Simulation summary

Calculations on FeNiBeSi (No. 216) with r2SCAN yield a bulk modulus of 198 GPa.
Calculations on HfCd (No. 123) with r2SCAN yield a bulk modulus of 87 GPa.
Calculations on the (110) surface of TaMnFeSi (No. 216) (spin polarisation off) with r2SCAN yield a surface energy of 2.98 J/m2.
Calculations on the (101) surface of RbLaSi2Te2O12 (No. 5) with r²SCAN+rVV10 yield a semilocal electron affinity of 4.28 eV and a semilocal ionisation energy of 7.57 eV.
Calculations on indium(I) sulfide (In2S) (No. 166) with r²SCAN+rVV10 yield a volume of 24.6 Å³/atom.
With r2SCAN, we obtain for K2SrBr4 (No. 55) a density of 3.13 g/cm³, an energy above competing phases of 0 meV/atom and a cohesive energy of 3.44 eV/atom.
With r²SCAN+rVV10, we obtain for BaYSnP3 (Cmcm) a density of 4.53 g/cm³, an energy above competing phases of 102 meV/atom and a cohesive energy of 4.49 eV/atom.
Calculations on the (01-12) surface of delafossite CuCoO2 with r2SCAN yield an adsorption energy of NH3 of -1.32 eV.
With r2SCAN, we obtain for FeNiP6 (No. 12) a bulk modulus of 150 GPa.
With derived from HSE06, and from the study of doping limits (r²SCAN+rVV10, against HSE06's band edges), we obtain for tritin tetroxide (Sn3O4) (No. 60) a span between the two doping limits of 2.46 eV.
With r2SCAN, we obtain for the (130) surface of Lu2SnO (No. 63) a work function of 3.77 eV.
Calculations on Cu5Ga2Al3O10 (No. 12) with r2SCAN yield a formation energy of -1.97 eV/atom.